HSE run on Heusler Rh2CuSn [Fm-3m] (remark: not checked against measurements) finished: ρλ at constant λ = 13.1 ×10⁻¹⁶ Ω m²
GGA-PBEsol run on hexagonal MgAu2Ga [P63/mmc] (remark: not checked against measurements) finished: (ρ₀λ)_a, constant mean free path = 11.2 ×10⁻¹⁶ Ω m², ρλ along the c axis at constant λ = 25.6 ×10⁻¹⁶ Ω m², (ρ₀λ)_avg, average over transport directions, constant mean free path = 13.8 ×10⁻¹⁶ Ω m²
GGA-PBEsol run on orthorhombic Y3Cu4Ge4 [Immm], structure optimized with r2SCAN, axes chosen so that c > b > a finished: (ρ₀λ)_a, constant mean free path = 22.1 ×10⁻¹⁶ Ω m², ρ₀λ product along b (constant mean free path approximation) = 31.6 ×10⁻¹⁶ Ω m², ρλ along the c axis at constant λ = 45.8 ×10⁻¹⁶ Ω m², product of bulk resistivity and electron mean free path ρ_0λ (constant λ, conductivity averaged over directions) = 30.4 ×10⁻¹⁶ Ω m²
r²SCAN run on SrPtIn [Pnma], r2SCAN structure, axes b < a < c finished: (ρ₀λ)_a, constant mean free path = 22.6 ×10⁻¹⁶ Ω m², ρ₀λ product along b (constant mean free path approximation) = 12.6 ×10⁻¹⁶ Ω m², ρλ along the c axis at constant λ = 27.8 ×10⁻¹⁶ Ω m², product of bulk resistivity and electron mean free path ρ_0λ (constant λ, conductivity averaged over directions) = 18.8 ×10⁻¹⁶ Ω m²
GGA-PBEsol run on Pt2In3 [P-3m1], r2SCAN structure finished: (ρ₀λ)_a, constant mean free path = 15.5 ×10⁻¹⁶ Ω m², ρλ along the c axis at constant λ = 27.5 ×10⁻¹⁶ Ω m², product of bulk resistivity and electron mean free path ρ_0λ (constant λ, conductivity averaged over directions) = 18.1 ×10⁻¹⁶ Ω m²
GGA-PBEsol run on orthorhombic Lu3Cu3Ga8 [Immm], structure optimized with r2SCAN, axes chosen so that c > b > a finished: (ρ₀λ)_a, constant mean free path = 22.4 ×10⁻¹⁶ Ω m², ρ₀λ product along b (constant mean free path approximation) = 20.0 ×10⁻¹⁶ Ω m², ρλ along the c axis at constant λ = 32.1 ×10⁻¹⁶ Ω m², product of bulk resistivity and electron mean free path ρ_0λ (constant λ, conductivity averaged over directions) = 23.8 ×10⁻¹⁶ Ω m²
LAK run on tetragonal NiGa5 [I4/mcm], crystal structure from r2SCAN finished: (ρ₀λ)_a, constant mean free path = 29.8 ×10⁻¹⁶ Ω m², ρλ along the c axis at constant λ = 11.6 ×10⁻¹⁶ Ω m², product of bulk resistivity and electron mean free path ρ_0λ (constant λ, conductivity averaged over directions) = 19.6 ×10⁻¹⁶ Ω m²
LAK run on Heusler ScPd2Sn [Fm-3m], r2SCAN structure finished: ρλ at constant λ = 13.9 ×10⁻¹⁶ Ω m²